Computed values

reaction Ni(EtCp)2* → Ni(cyclo[C(CHCH3)CHCHCHCH])(EtCp)* + H* on Al-terminated Ni2Al3(10-11)
functional: harmonic transition-state theory on RPBE//rev-vdW-DF2
200 °C forward rate constant, log10(k/s⁻¹): 2.3
300 °C forward rate constant, log10(k/s⁻¹): 4.2
400 °C forward rate constant, log10(k/s⁻¹): 5.6
300 °C reverse rate constant per site at unit coverages, log10(k/s⁻¹): -13.8
reactive sticking coefficient at 300 °C (log10): -10.2

nickel monosilicide in #62, Hf_Ni, element-rich limits at μ_i = μ_i(pure element) or where a vacancy formation energy reaches zero, other compounds neglected
functional: r²SCAN
remark: not checked against measurements
Hf impurity formation energy in the Ni-rich limit, referenced to bulk Hf: 2.36 eV
Hf impurity formation energy in the Si-rich limit, referenced to bulk Hf: 1.41 eV